Computed values

| Crystal | Symmetry | System | Theory | Remark | Result |
|---|---|---|---|---|---|
| ZrO2(-111) (monoclinic phase, bare surface) | - | etch step CH3Cl(g) → CH3 (on 1 O) + Cl (on 1 Zr) (CH3Cl breaking its C-Cl bond), A = 1.33 nm² per surface cell | ωB97M-V//r²SCAN+rVV10 | not checked against measurements | activation energy from the adsorbed state 1.57 eV; saddle-point energy relative to the separated reactants 0.79 eV; E_a,rev 2.36 eV; E_a,overall (largest rise from any state to a later one) 1.57 eV |
| the reaction H2* → 2 H* on Ir(111) precovered with 6.8 I per nm² | - | 1.03 nm² cell | optB88-vdW//rev-vdW-DF2 | the same calculation in rev-vdW-DF2 missed its lab check on clean surfaces' barriers; an adsorbed state may be short-lived; getting through the layer probably has a higher barrier; no saddle was found on the path | energy of the highest point on the proposed path relative to the adsorbed reactant 0.31 eV |
| reaction Ni(dmap)2* → Ni(CH3N(CH3)CH2C(CH3)O)(dmap)* + H* on Ni/Si-terminated NiSi(111) | - | dmap: 1-dimethylamino-2-propoxide | RPBE//rev-vdW-DF2 | - | intrinsic activation energy of the surface step, from the adsorbed reactant 0.77 eV; saddle-point energy with respect to the gaseous reactant 0.37 eV |
| HfO2 (Pca2₁) | - | (101) film, equibiaxial strain 0%, lowest known unconstrained path from this search for polarization switching in 32 f.u. | HSE06 on r²SCAN+rVV10 geometries | - | calculated E_gap (at the transition state) 6.2 eV |
| the reaction CH2NH2* → CHNH2* + H* on Ru(10-11) | - | - | rev-vdW-DF2 | this method missed its lab check | intrinsic activation energy of the surface step, from the adsorbed reactant 0.34 eV |
| reaction Ru(acac)2(CO)2* → Ru(acac)2(CO)* + CO* on Al-terminated RuAl(100) precovered with 1.9 acac per nm² | - | 1.61 nm² cell, acac: acetylacetonate | RPBE//rev-vdW-DF2 | the barrier may be too high, as the path starts above the reactants' lowest state; the saddle has no imaginary mode on a rigid slab; any barrier to entering the layer is left out | saddle-point energy with respect to the gaseous reactant 1.52 eV |
| polar orthorhombic (Pca21) ZrO2 with La on 12.5% of the cation sites and compensating vacancies on 3.12% of the O sites, with the dopants filling adjacent cation planes in turn, normal to the polar phase's a axis | - | stress-free, Zr28La4O62 cell | HSE06 on r²SCAN+rVV10 geometries | not checked against measurements; a more distorted form of the stress-free polar phase is lower | calculated E_gap (counting any defect levels) 5.2 eV |
| gaseous NbI | - | name: niobium monoiodide | CCSD(T)//ωB97X-D3(BJ) | not checked against measurements; a ground state's spin is unsure; probably a little low, as the bonds to iodine come out too short | E(neutral) − E(anion) at the anion's equilibrium geometry 1.36 eV |
| the gas-phase abstraction WO2Cl2 + H → WO2Cl + HCl | - | - | r²SCAN-D4//ωB97X-D3(BJ) | the same calculation in ωB97M-V missed its lab check on activation energies; the saddle lies below the separated products; strong spin-orbit coupling is left out | enthalpic barrier at 298 K from infinitely separated reactants along the doublet reaction path 10.1 kJ/mol |
| an isolated pair of neutral Cu and Kr atoms | - | lowest electronic state found, relative to the separate atoms | scalar-relativistic r²SCAN | not checked against measurements | interatomic potential energy U(r) at r = 0.6 Å 936.5 eV; interatomic potential energy U(r) at r = 0.7 Å 542.2 eV; interatomic potential energy U(r) at r = 0.8 Å 305.1 eV; interatomic potential energy U(r) at r = 0.9 Å 178.8 eV; interatomic potential energy U(r) at r = 1 Å 109.2 eV; interatomic potential energy U(r) at r = 1.1 Å 68.74 eV |
| single gas-phase pair of neutral As and Au atoms | - | lowest-energy state found, zero impact parameter, as a function of c.m. collision energy | scalar-relativistic r²SCAN | not checked against measurements | distance of closest approach at 1000 eV 0.684 Å; distance of closest approach at 3000 eV 0.505 Å |
| step in which adsorbed CH3C(CH2)CH2 and adsorbed O react to give adsorbed CH3C(CH)CH2 and adsorbed OH on W(110) | - | - | RPBE//rev-vdW-DF2 | not checked against measurements | reaction energy at infinite separation of the adsorbed species 0.80 eV |
| initially bare cubic TaN(100), after replacing 2.6 N per nm² by O | - | reaction N(surface) + H2O(g) + 1/2 H2(g) → O(surface) + NH3(g), A = 0.77 nm² per surface cell | r²SCAN+rVV10 | not checked against measurements; a rebuilt layer, which a real surface needn't reach; r2SCAN+rVV10's magnetism here may be an artefact; the starting surface has a lower form | coverage-averaged reaction energy, 0 → this coverage -1.28 eV; mean energy change of the reaction on going from 1.3 nm⁻² to this coverage -1.24 eV |
| IGZO (InGaZnO4) | P2/m | v_In–Si_Ga center, Ga and Zn ordered in rows, charge -2, C1 symmetry, local vibrational mode: the 2nd highest of 4, mainly a stretch of O-Si | RPBE at r²SCAN's lattice | its lab check passed, but had no case like this | ω_harm 873 cm⁻¹ |
| B1-phase ZnO with In occupying 4.17% of the cation sites and 2.08% of the cation sites vacant for charge compensation | - | fully relaxed, single Zn45In2O48 SQS | PBEsol | the same calculation in r2SCAN+rVV10 missed its lab check | E − E_wz 181.3 meV per formula unit |
| gaseous ZnEtF⁺ | - | doublet, cation of: ethylfluorozinc | ωB97X-D3(BJ) | - | ZPE 1.729 eV |
| α-cristobalite SiO2(101) with 4.9 NH2 per nm² | - | band of the symmetric N-H stretch of weakly hydrogen-bonded NH2 bonded to Si (the higher in wavenumber of 2 such; 4 modes per cell), 1.6 nm² cell | r²SCAN+rVV10 | one of several forms of this termination | d_avg of the bonds involved in the stretching mode 1.015 Å; Cartesian interatomic force constant along the bond 40.9 eV/Å²; hydrogen-bonding distance r(H···N) 2.47 Å |
| elementary step PF3* + * → PF2* + F* on Rh(211) | - | - | r²SCAN+rVV10//rev-vdW-DF2 | the same calculation in rev-vdW-DF2 missed its lab check; the slab's lower magnetic state isn't used | intrinsic activation energy of the surface step, from the adsorbed reactant 0.57 eV; saddle-point energy with respect to the gaseous reactant -1.70 eV |
| gas-phase reaction Hf(CH3)2Cp2 + C6H5OH → Hf(OC6H5)(CH3)2Cp + CpH | - | second reactant: a molecular model of a phenolic hydroxyl; surface modeled: an oxidised carbon mask, or a resist | ωB97X-D3(BJ) | - | d(Hf–O) of the new bond in the first product 1.95 Å; MBO of the newly formed Hf–O bond in product 1 0.98; Hirshfeld partial charge on the Hf atom of the first product 0.68 e; r_H–C (new bond in product 2) 1.11 Å; Mayer bond order (MBO) of the newly formed H–C bond in the second product 0.92 |
| Si dangling bond backed by two Si and one O near the SiO2/Si0.75Ge0.25(001) interface, with the Si0.75Ge0.25 strained to Si | - | 0.7 Å into the Si0.75Ge0.25 from interface 2, total charge 0, reaction: Si-H + HF → Si-F + H2 | r²SCAN + transition-state theory with a kT/h prefactor | one path at one site in one model; an end point may not be fully relaxed; the products have a lower arrangement; not checked against measurements | log10 k_−1 (k_−1 in s⁻¹, reverse step, ZPE-corrected) at 125 °C -5.3; log10 k_−1 (k_−1 in s⁻¹, reverse step, ZPE-corrected) at 400 °C 2.4 |
| amorphous Ga2O3 | - | O atom (neighbours Ga at 1.84 Å (which has 4 O), Ga at 1.88 Å (4 O), Ga at 2.04 Å (4 O); 2.99 Å from the defect) at an O vacancy holding one H (charge 0; as H on metal; the missing O was bonded to 3 Ga; nearest metals Ga at 1.8 Å, Ga at 1.9 Å, Ga at 2.1 Å, Ga at 3.1 Å and Ga at 3.3 Å) | r2SCAN | not checked against measurements; a learned potential made the glass; this form is never the stable one in HSE06 | ¹⁷O isotropic hyperfine coupling constant -139 MHz; principal ¹⁷O hyperfine coupling constant of smallest magnitude -124 MHz; intermediate-magnitude principal component of the oxygen-17 hyperfine interaction -125 MHz; largest-magnitude ¹⁷O A-tensor principal component -167 MHz |
| gaseous SiMe2(tBu) | - | name: (tert-butyl)dimethylsilicon | ωB97X-D3(BJ) | - | charge on the Si atom from Hirshfeld population analysis (HPA) 0.26 e; net Hirshfeld charge of each methyl (CH3) ligand -0.09 e; t-butyl Hirshfeld charge -0.08 e; Hirshfeld spin density on Si 0.74; Hirshfeld spin population on each methyl ligand 0.08; Hirshfeld spin population on the tert-butyl ligand 0.10 |
| amorphous In-Ga-Zn-O (In:Ga:Zn = 5:1:6) | - | In atom (bonded to 4 O at 1.98 to 2.22 Å), undefected host, quenched structure no. 3 | HSE06 on r²SCAN geometries | such values missed their lab check, which had only other elements; a learned potential made the glass | C_Q(¹¹⁵In) -490 MHz |
| gas-phase dissociation AcOEt⁻ (in loosely held pieces) → CH3C(O)OCH2 + CH3⁻ | - | parent molecule: ethyl acetate | ωB97M-V//ωB97X-D3(BJ) | not checked against measurements; a structure keeps a stray imaginary mode; the ion is at best metastable | dissociation energy at 0 K 3.38 eV |
| HfZrO4 | Pc | Mg on Hf's site next to interstitial H, polar orthorhombic phase, Hf and Zr in alternate (001) planes, charge -1, atom: O with 2 Zr at 2.08 to 2.21 Å, 1 Hf at 2.16 Å and 1 Mg at 2.16 Å, 2.2 Å from the defect | r²SCAN ΔSCF | such values missed their lab check | O 1s core-level shift relative to the same site in the perfect crystal -0.58 eV; O 1s binding energy minus its site-averaged value in the defect-free lattice -0.35 eV; O 1s initial-state CLS vs. the equivalent site in defect-free bulk -0.62 eV; final-state relaxation contribution to the O 1s BE shift from the perfect-lattice value at the same site 0.04 eV |
| H2O(ads) → OH(ads) + H(ads) on CoAl(110) with mixed Al/Co termination | - | - | optB88-vdW//rev-vdW-DF2 | the same calculation in rev-vdW-DF2 missed its lab check | intrinsic activation energy of the surface step, from the adsorbed reactant 0.50 eV; saddle-point energy with respect to the gaseous reactant 0.03 eV |
| gaseous ZrCp2Me2 | - | name: bis(cyclopentadienyl)dimethylzirconium | binary-encounter-Bethe (BEB) theory on Hartree-Fock orbitals with an ωB97M-V threshold | not checked against measurements; Hartree-Fock's electronic state may differ from DFT's | ionization rate constant K_iz for Maxwellian electrons at T_e = 2 eV 1.2e-15 m³/s; ionization rate constant K_iz for Maxwellian electrons at T_e = 3 eV 8.3e-15 m³/s; ionization rate constant K_iz for Maxwellian electrons at T_e = 5 eV 4.8e-14 m³/s; ionization rate constant K_iz for Maxwellian electrons at T_e = 10 eV 2.3e-13 m³/s |
| 4H-silicon carbide | - | Cu_Si, at the h site of Si, total magnetic moment 1 μ_B for q = -2 and 0 μ_B for q = -3 | HSE06 | such barriers missed their lab check, and real ones can be far lower | E_b,n (classical, CC diagram, q = -2 before capture) 0.01 eV; E_b (Marcus), electron capture, q = -2 0.01 eV |
| adsorbed Pt cluster of size n = 6 on an isolated MoS2 monolayer with a 1/16 fraction of S vacancies in its top S plane | - | minimum-energy configuration found, non-reacted with the surface | rev-vdW-DF2 | the same calculation in r2SCAN+rVV10 missed its lab check; the program warned about an electronic state | E_b = (E_slab + n E_atom − E_cluster/slab)/n 4.58 eV |
| ZnS | F-43m | cleavage on the (111) plane, cut between atomic planes 2.34 Å apart, with Zn outermost on one side and S on the other | r2SCAN | - | rigid decohesion energy at an opening of 0.15 Å 0.081 J m-2; rigid decohesion energy at an opening of 0.3 Å 0.265 J m-2; rigid decohesion energy at an opening of 0.45 Å 0.498 J m-2; rigid decohesion energy at an opening of 0.6 Å 0.751 J m-2; rigid decohesion energy at an opening of 0.8 Å 1.087 J m-2; rigid decohesion energy at an opening of 1.05 Å 1.480 J m-2 |
| gas-phase formation of MoO2(SiCl3)Br and HBr from MoO2Br2 and SiHCl3 by silylation | - | - | PW6B95-D3(BJ)//ωB97X-D3(BJ) | not checked against measurements | 298 K activation enthalpy for the singlet channel measured from the separated-reactant asymptote 166.3 kJ/mol |
| single In atom on freestanding 1H-MoTe2 monolayer with one Te vacancy in the top Te layer | - | - | r²SCAN+rVV10 | not checked against measurements; assumes that the spin changes freely | activation energy for passing through the sheet from above, starting from the landing site 3.70 eV; penetration barrier from below, relative to the landing site 2.64 eV |